tetragonal Pd$_{12}$Hf$_2$TiSc in No. 139; SCAN; density of states within about 0.4 eV of the Fermi energy: 0.172 states/eV per atom
In5AlN4As2 in P3m1; r²SCAN; density of states within about 0.4 eV of the Fermi energy: 0.138 states/eV per atom